Formula & System & Functional & Remark & Energy relative to AbA BcA stacking [meV per unit cell] & Interlayer spacing between the facing atomic planes [Å] \\
\hline
a bilayer of PtSSe (Se-Pt-S from the bottom) on H-MoTe2 midway between AbA BcA and AbA CaB stacking & sites lettered from the bottom, anions in capitals, strained to a common lattice & optB86b-vdW & not checked against measurements; sensitive to the choice of valence shells & 23.29 & 3.356 \\